1. IrF6 adsorbed on Ir(211) with a precoverage of 6.4 CH3 nm⁻², supercell area of 1.09 nm²: rev-vdW-DF2 smallest bond length between F of the adsorbate and Ir of the surface 2.09 Å, maximum Ir–F bond distance in the adsorbate 2.03 Å